With r2SCAN meta-GGA, we obtain for Sr2Ag3In4Ge (P-4m2) a quadrupole coupling size (Ge) of 30.1 MHz and a highest NQR line (Ge) of 5.02 MHz.
With r2SCAN+rVV10, we obtain for Ba2LaMnSe5 (Cmc21) a magnetic moment of 0.0 μB/atom.
With r2SCAN meta-GGA, we obtain for HfMo4 (C2/m) a permittivity at 633 nm (ε1) of -3.4 and a permittivity at 633 nm (ε2) of 28.
With r2SCAN meta-GGA, we obtain for La2FeAl (Cm) (remark: metallic, and in good metals electrons carry most of the heat) a bulk over shear modulus of 2.87, a longitudinal sound speed of 2.80 km/s, a transverse sound speed of 1.37 km/s, a mean sound speed of 1.54 km/s, a Debye temperature of 151 K and a minimum lattice thermal conductivity of 0.33 W/(m K).
Calculations on Rb2K3NaCl6 (C2/m) with r2SCAN+rVV10 yield a nearest neighbours (Na–Cl) of 2.94 Å, a nearest neighbours (K–Cl) of 3.05 Å and a nearest neighbours (Rb–Cl) of 3.20 Å.
With HSE06 hybrid DFT, we obtain for NdCu3Fe4O12 (Im-3) (remark: 4f moments left out) a sizes of the largest moments within atomic spheres (Fe) of 3.98 μB.
With r2SCAN meta-GGA, we obtain for MgRh2 (Cm) a plasma frequency of 4.44 eV, a rms Fermi velocity of 3.66 ×10⁵ m/s, a resistivity times mean free path of 10.5 ×10⁻¹⁶ Ω m², a lowest plasma frequency of 2.92 eV, a highest plasma frequency of 5.97 eV and a resistivity times mean free path along best axis of 6.56 ×10⁻¹⁶ Ω m².
With r2SCAN+rVV10, we obtain for Y6PTe3Se2 (C2/m) a plasma frequency of 2.85 eV, a rms Fermi velocity of 4.58 ×10⁵ m/s, a resistivity times mean free path of 29.1 ×10⁻¹⁶ Ω m², a lowest plasma frequency of 1.86 eV, a highest plasma frequency of 3.25 eV and a resistivity times mean free path along best axis of 22.7 ×10⁻¹⁶ Ω m².